Calculated properties

According to EAM (force field), trigonal Ta-Mo-Fe compound TaMoFe4 (No. 164) has an elastic constant C44 of 77.95 GPa, a Poisson's ratio (Hill average) of 0.321, a longitudinal speed of sound in a polycrystal of 5.615 km/s, a transverse speed of sound in a polycrystal of 2.883 km/s and an elastic Debye temperature of 408.0 K.
According to DFT (PBEsol), rock-salt BaO (Fm-3m) has a shear modulus (Hill average) of 37.60 GPa, a Young's modulus (Hill average) of 97.16 GPa, an elastic constant C11 of 135.2 GPa, an elastic constant C12 of 49.16 GPa, an elastic constant C44 of 34.36 GPa and a Poisson's ratio (Hill average) of 0.292. In experiments on it, the shear modulus is 35.55 GPa (rock salt, single crystal, 298 K, Hill average from single-crystal constants, ultrasonic pulse), the C11 is 121 GPa (rocksalt), the C12 is 48.1 GPa (single crystal, 293 K, ultrasonic), the C44 is 35.5 GPa (single crystal, 293 K, ultrasonic) and the Poisson's ratio is 0.297 (rock salt, 298 K, adiabatic, Hill average of single-crystal constants, ultrasonic pulse).
According to optB88-vdW, a neutral Ge antisite on the Pd site in orthorhombic Pt2PdGe (platinum palladium germanide) (No. 69) (simulation box of 32 atoms) has a density of states within about 0.4 eV of the Fermi level of 0.420 states/eV per atom.
At the HSE06 hybrid DFT level, the (010) surface of monoclinic SrTlO2Br (No. 11) (film 4.4 angstroms in thickness) shows a mean distance to the nearest neighbour of 2.267 Å, a distance between the film's outermost nuclei of 3.097 Å and a shortest distance between two atoms of 1.965 Å.